We ran r2SCAN with semicore states on an O atom (bonded to 2 In and 2 Ga at 1.97 to 2.22 Å) in amorphous In-Ga-Zn oxide (In:Ga:Zn = 2:3:1) (defect-free, quenched sample 5) (remark: such values missed their lab check; a learned potential made the glass) and found that its ¹⁷O QCC (C_Q) is 2.59 MHz.
When a foreign Pd atom on the (111) crystal face of Cu (Fm-3m) ((557) vicinal, no reconstruction, ⟨110⟩/{100} steps, terrace width 12.4 Å, Pd–Pd separation 7.6 Å parallel to the step, energy zero: Pd_Cu in the surface layer at mid-terrace) is calculated with r2SCAN+rVV10 on rescaled PBEsol geometries (remark: not checked against measurements), the E_site (solute replacing Cu at the step edge) is 0.05 eV, the site energy for substitution of a top-layer Cu atom at the foot of the step is -0.05 eV, the energy of the adatom site at the step, with the extra Cu atom at its bulk chemical potential is 0.42 eV and the site energy as a terrace adatom (extra Cu atom referenced to the bulk) is 1.31 eV.
When the overall reaction 4 TiF4(g) + 6 SiH2Cl2(g) → TiSi2(s) + 3 TiCl4(g) + 4 SiF4(g) + 6 H2(g) is calculated with RPBE//rev-vdW-DF2 (remark: this method missed its lab check, putting depositions too far uphill), the ΔE_rxn (electronic) is -2.79 eV, the free energy change of the reaction at 200 °C, 1 bar of each gas is -3.60 eV, the free energy change of the reaction at 300 °C, 1 bar of each gas is -3.73 eV and the free energy change of the reaction at 400 °C, 1 bar of each gas is -3.89 eV.
When atomic B on the Al-terminated γ-TiAl(110) surface (indices of the four-atom cell, 1.5 B atoms/nm², most stable site) is calculated with rev-vdW-DF2, the vibrational wavenumber of B in the frozen host (lowest of its three modes) is 388 cm-1, the second lowest of the three B normal-mode frequencies in a rigid host is 470 cm-1 and the B vib. freq. (fixed host, max. of 3 modes) is 580 cm-1.
We ran LAK on r2SCAN geometries on a Ga atom (bonded to 5 O; 3.85 Å from the defect) at an O vacancy holding two H (charge 0; as two H on metals; the missing O was bonded to 3 Ga and 1 Zn; nearest metals Ga at 1.7 Å, Ga at 2.0 Å, Ga at 2.4 Å, Zn at 2.7 Å and Ga at 3.5 Å) in amorphous In-Ga-Zn oxide (In:Ga:Zn = 1:4:1) (remark: such values missed their lab check; a learned potential made the glass) and found that its C_Q (e²qQ/h) of ⁷¹Ga is 11.9 MHz.
We ran harmonic transition-state theory on r2SCAN+rVV10//rev-vdW-DF2 on the elementary step C2H5* + * → CH3* + CH2* on Al-terminated Ni2Al3(10-11) (remark: the same calculation in rev-vdW-DF2 missed its lab check on barriers) and found that its log10 of the forward rate constant in s⁻¹ at 200 °C is -7.7, its log10 of the forward rate constant in s⁻¹ at 300 °C is -4.0, its log10 of the forward rate constant in s⁻¹ at 400 °C is -1.4 and its log10 of the reverse reaction rate per site in s⁻¹ at unit coverages and 300 °C is -8.9.
When the reaction Hf* + 4 F* + 3 Hhfac(g) → Hf vacancy + HfF(hfac)3(g) + 3 HF(g) at a top Hf atom (originally bonded to 6 F; already out on the surface, 6.3 Å from its lattice site) on fluorinated m-HfO2(-111) with 18.3 F/nm² (1.31 nm² cell of a rebuilt version of the surface) is calculated with r2SCAN+rVV10 (remark: this method missed its lab check on which materials etch; the surface has many rebuilt forms, and lower ones may exist; the surface is metastable, as it has a lower form), the overall reaction energy, normalized per atom removed is 1.99 eV.
When the etch step (*O)3SiCl + HCl(g) + H2O(g) → (*O)2SiCl2 + *OH + H2O(g) (HCl breaking the Si-O back bond, with H2O as the proton's relay) on SiO2(101) (α-cristobalite, 4.9 Cl/nm²) (cell area 1.63 nm²) is calculated with HSE06-D3(BJ)//r2SCAN+rVV10 with a ωB97M-V cluster correction (remark: r2SCAN+rVV10 missed its lab check on barriers; a better way to the gas may need less), the largest forward energy span between any two states of the reaction profile, including desorption is 1.89 eV.
We ran PBE0-D3(BJ) on r2SCAN+rVV10 geometries on the reaction Si-C + HBr → Si-Br + H-C of one molecule with one Si-C bond in a-SiC:H with 42 at.% H (modeled as Si40C44H60) (one representative site: d(Si–C) = 1.88 Å, attacked Si neighbors 4 C, leaving C neighbors 2 H + 2 Si, ∠Si–C–X = 107°, 108°, 111° from this bond) (remark: not checked against measurements; the glass is a bond-switching model) and found that its insertion energy of the intact molecule from the gas phase to a site beside the bond in the empty glass is -0.36 eV.
We ran harmonic transition-state theory on r2SCAN+rVV10//rev-vdW-DF2 on the reaction N2H4* → 2 NH2* on Ru(0001) precovered with 3.1 Me-amd per nm² (1.59 nm² cell, Me-amd: N,N'-dimethylacetamidinate) (remark: the same calculation in rev-vdW-DF2 missed its lab check on clean surfaces' barriers) and found that its log10 of the forward rate constant in s⁻¹ at 200 °C is 7.8, its log10 of the forward rate constant in s⁻¹ at 300 °C is 8.7, its log10 of the forward rate constant in s⁻¹ at 400 °C is 9.3 and its log10 of the reverse reaction rate per site in s⁻¹ at unit coverages and 300 °C is -11.2.
When NiCp(NO) adsorbed on Ni-terminated δ-Ni2Si(100) (axes b < a < c) precovered with 13.4 Si per nm² (supercell area of 1.05 nm²) is calculated with rev-vdW-DF2 (remark: an adsorbed state may be short-lived), the closest Ni(ads)–Si(surf) contact is 2.23 Å, the closest N(ads)–Si(surf) contact is 1.83 Å, the closest O(ads)–Si(surf) contact is 1.73 Å, the longest Ni-C bond length in the adsorbate is 2.15 Å, the maximum C-C bond length within the adsorbate is 1.44 Å and the intramolecular Ni–N bond length of the adsorbed species is 1.94 Å.
When an In atom (neighbours O at 2.13, 2.18, 2.20, 2.25 and 2.29 Å; H at 1.89 Å; nearest metal In at 3.21 Å; 1.89 Å from the defect) at an O vacancy holding one H (charge +1; as H on metal; the missing O was bonded to 4 In; nearest metals In at 2.3 Å, In at 2.4 Å, In at 2.5 Å, In at 2.6 Å and In at 3.5 Å) in In2O3 with an amorphous structure is calculated with r2SCAN ΔSCF (remark: not checked against measurements; a learned potential made the glass; without the cell's charged background, about 0.2 eV higher per unit of positive charge), the In 3d core-level binding energy shift relative to the In average in the defect-free film is -0.01 eV.